{"compound": "Ir", "space_group": "Fm-3m", "system": "cleavage through a sheet of Mg on Ir sites in the (111) plane, 3.91 Mg per nm² or 1 per 4 primitive cells of the plane, neutral cell, cut between atomic planes 2.22 Å apart", "method": "r2SCAN", "cohesive stress at a rigid separation of 0.25 Å [GPa]": 34.4, "cohesive stress at a rigid separation of 0.45 Å [GPa]": 40.4, "cohesive stress at a rigid separation of 0.65 Å [GPa]": 37.9, "cohesive stress at a rigid separation of 0.9 Å [GPa]": 30.5, "cohesive stress at a rigid separation of 1.4 Å [GPa]": 15.9, "cohesive stress at a rigid separation of 2.2 Å [GPa]": 4.70}
{"compound": "HfO2", "space_group": "P4_2/nmc", "system": "cleavage on the (100) plane, tetragonal structure, cut between atomic planes 1.79 Å apart, with Hf and O outermost on both sides", "method": "r2SCAN", "cohesive stress at a rigid separation of 1.4 Å [GPa]": 16.5, "cohesive stress at a rigid separation of 1.9 Å [GPa]": 8.60, "cohesive stress at a rigid separation of 2.6 Å [GPa]": 3.30, "cohesive stress at a rigid separation of 3.6 Å [GPa]": 0.84}
{"compound": "Bi2Se3", "space_group": "R-3m", "system": "cleavage on the (0001) plane, tetradymite structure, cut between atomic planes 2.80 Å apart, with Se outermost on both sides", "method": "r2SCAN+rVV10", "cohesive stress at a rigid separation of 1.4 Å [GPa]": 1.00, "cohesive stress at a rigid separation of 1.9 Å [GPa]": 0.72, "cohesive stress at a rigid separation of 2.6 Å [GPa]": 0.42, "cohesive stress at a rigid separation of 3.6 Å [GPa]": 0.20}
{"compound": "Rh", "space_group": "Fm-3m", "system": "cleavage through a sheet of Ca on Rh sites in the (111) plane, 4.0 Ca per nm² or 1 per 4 primitive cells of the plane, neutral cell, cut between atomic planes 2.19 Å apart", "method": "r2SCAN", "remark": "r2SCAN probably overstates the clean faces' magnetism", "cohesive stress at a rigid separation of 0.25 Å [GPa]": 23.8, "cohesive stress at a rigid separation of 0.45 Å [GPa]": 28.6, "cohesive stress at a rigid separation of 0.5 Å [GPa]": 28.7, "cohesive stress at a rigid separation of 0.65 Å [GPa]": 27.7, "cohesive stress at a rigid separation of 0.9 Å [GPa]": 23.4, "cohesive stress at a rigid separation of 1.4 Å [GPa]": 14.0}
{"compound": "BeO", "space_group": "P6_3mc", "system": "cleavage on the (10-10) plane, wurtzite structure, cut between atomic planes 1.56 Å apart, with Be and O outermost on both sides", "method": "r2SCAN", "cohesive stress at a rigid separation of 0.15 Å [GPa]": 28.4, "cohesive stress at a rigid separation of 0.3 Å [GPa]": 39.4, "cohesive stress at a rigid separation of 0.4 Å [GPa]": 40.9, "cohesive stress at a rigid separation of 0.45 Å [GPa]": 40.7, "cohesive stress at a rigid separation of 0.6 Å [GPa]": 37.7, "cohesive stress at a rigid separation of 0.8 Å [GPa]": 31.0}
{"compound": "IrAl3", "space_group": "P6_3/mmc", "system": "cleavage on the (01-12) plane, Na3As-type structure, cut between atomic planes 0.89 Å apart, with Ir and Al outermost on both sides", "method": "r2SCAN", "cohesive stress at a rigid separation of 1.4 Å [GPa]": 12.2, "cohesive stress at a rigid separation of 1.9 Å [GPa]": 5.92, "cohesive stress at a rigid separation of 2.6 Å [GPa]": 2.32, "cohesive stress at a rigid separation of 3.6 Å [GPa]": 0.80}
{"compound": "AlN", "space_group": "P63mc", "system": "cleavage on the (11-22) plane, wurtzite structure, a corrugated cut whose sides interlock by 0.31 Å, with Al outermost on one side and N on the other", "method": "r2SCAN", "remark": "this cut was chosen for its relaxed work, and a flat one may break fewer bonds", "cohesive stress at a rigid separation of 0.15 Å [GPa]": 28.8, "cohesive stress at a rigid separation of 0.3 Å [GPa]": 46.7, "cohesive stress at a rigid separation of 0.45 Å [GPa]": 56.4, "cohesive stress at a rigid separation of 0.6 Å [GPa]": 60.0, "cohesive stress at a rigid separation of 0.64 Å [GPa]": 60.2, "cohesive stress at a rigid separation of 0.8 Å [GPa]": 58.4}